Calculated properties

| Formula | Symmetry | System | Theory | Remark | Result |
|---|---|---|---|---|---|
| ordered ZnSnAs0.5P1.5 | C2 | - | DFT-r2SCAN | - | shortest Zn–P distance 2.37 Å; shortest Zn–As distance 2.47 Å; shortest Sn–P distance 2.52 Å |
| CaTiTeO6 | P312 | Al_Ti center | r2SCAN with HSE06 band edges | - | spectral width of the emission at T = 300 K (e⁻ capture, initial q = 0) 0.71 eV |
| boron nitride | F-43m | Be_B-Mg_B | DFT-r2SCAN | - | transition level ε(0/−1) measured from the VBM 0.37 eV; transition level ε(−1/−2) measured from the VBM 1.41 eV |
| 3C-silicon carbide | - | F_C center | DFT-HSE06 | further charges may be stable | zero-phonon line (ZPL) for electron capture at q = +3 1.13 eV; relaxation energy for electron capture in charge state +3 0.16 eV; luminescence band maximum for radiative capture of an electron by the defect with charge +3 0.97 eV; spectral width of the emission at T = 300 K (e⁻ capture, initial q = +3) 0.21 eV |
| ordered Mg0.5Zn0.5SnAs2 | I-4 | Mg_Sn center, site 2d at 0 0.5 0.75 | r2SCAN+rVV10 with HSE06 band edges | further charges may be stable | number of unpaired electrons per defect of charge -1 1; number of unpaired electrons per defect of charge -2 0.00 |
| ordered SrTe0.75S0.25 | P2/c | - | r2SCAN+rVV10 | - | computed smallest same-k valence-to-conduction gap with SOC 1.84 eV |
| Na2Mg2NiH6 | Pnma | H vacancy, site 8d at 0.22 0.48 0.87, in equilibrium with the phases into which the crystal would decompose | r2SCAN with HSE06 band edges | - | formation energy ΔEf with the Fermi level at the center of the bandgap 0.78 eV |
| PuSbTe | P4/nmm | (001) surface, ending in Te over Pu | r2SCAN+rVV10 | - | mean of the two principal surface stresses (tension positive) 1.6 N/m |
| Ag3O | P-31m | (10-10) surface, ending in O over 2 Ag | DFT-r2SCAN | - | displacement of surface oxygen atoms away from the middle of the slab -0.01 Å |
| FGT | P6_3/mmc | - | r2SCAN+rVV10 | - | area-normalized exfoliation energy 27.0 meV/Å²; layer exfoliation energy (ΔE_exf) 63 meV atom⁻¹; monolayer density of states at the Fermi level 0.46 per eV per atom; monolayer WF 4.63 eV; M_tot (monolayer) 6.97 μB per formula unit |
| Na2Ca3Si6O16 | P-1 | N on O's site, site 2i at 0.28 0.02 0.54, in the growth that favours it most | r2SCAN with HSE06 band edges | - | formation energy at the VBM for charge state +1 3.20 eV; formation energy at the VBM for charge state 0 2.60 eV; formation energy at the VBM for charge state -1 5.03 eV |
| BiPO4 | P21/m | Pb on Bi's site | DD-RSH-CAM | further charges may be stable | transition level ε(+1/−1) measured from the VBM 1.77 eV; transition level ε(+1/−1) measured down from the CBM 4.79 eV |